Computed values

- I-42d ZnSnAs2(110) on P-4m2 AlGaAs2(100) [zincblende (110)]: r2SCAN+rVV10 with dielectric-dependent hybrid r2SCAN band edges (remark: not checked against measurements) valence offset (film less substrate) 0.44 eV, conduction offset (film less substrate) -0.79 eV
- P4/nmm BaHfN2(001)/F-43m cadmium telluride (100) junction: r2SCAN+rVV10 with HSE06 band edges valence offset (film less substrate) 0.39 eV, conduction offset (film less substrate) 1.24 eV
- I4/m digallium pentatelluride (101)/Pnma yttrium scandate (100) junction: r2SCAN+rVV10 with HSE06 band edges valence offset (film less substrate) 2.44 eV, conduction offset (film less substrate) -2.37 eV
- P63/mmc tungsten disulfide (0001)/Cmce potassium peroxide (111) junction: r2SCAN+rVV10 with HSE06 band edges valence offset (film less substrate) -0.20 eV, conduction offset (film less substrate) -2.93 eV
- Pmc21 ScAlN2(010) [wurtzite (10-10)]/I41/a BaAu2O4(100) junction: r2SCAN+rVV10 with HSE06 band edges valence offset (film less substrate) 0.93 eV, conduction offset (film less substrate) 2.13 eV
- F-43m ScPtSb(110)/F-43m ScNiSb(110) junction: r2SCAN+rVV10 with HSE06 band edges valence offset (film less substrate) 0.41 eV, conduction offset (film less substrate) 0.83 eV
- Pnma dicalcium germanide (100)/Pm-3m barium zirconate (100) junction: r2SCAN+rVV10 with HSE06 band edges valence offset (film less substrate) 4.41 eV, conduction offset (film less substrate) 0.42 eV
- P-4m2 CdZnTe2(112) [zincblende (110)] on I-42d AgInTe2(110), fit 2: r2SCAN+rVV10 (remark: not checked against measurements) valence offset (film less substrate) -0.22 eV, conduction offset (film less substrate) 0.51 eV
- R-3m barium hexafluorogermanate (11-20)/P-3m1 GST(0001) junction: r2SCAN+rVV10 with HSE06 band edges valence offset (film less substrate) -5.94 eV, conduction offset (film less substrate) 2.28 eV
- F-43m aluminum phosphide (110)/I-42d copper gallium diselenide (110) junction, lattice match 2: r2SCAN+rVV10 (remark: this method missed its lab check) valence offset (film less substrate) -0.96 eV, conduction offset (film less substrate) 0.35 eV
- F-43m indium antimonide (110)/P42/mnm titanium dioxide (110) junction: r2SCAN+rVV10 with HSE06 band edges valence offset (film less substrate) 2.98 eV
- P21/m titanium trisulfide (001)/F-43m indium phosphide (110) junction: r2SCAN+rVV10 with HSE06 band edges valence offset (film less substrate) -0.26 eV, conduction offset (film less substrate) -0.55 eV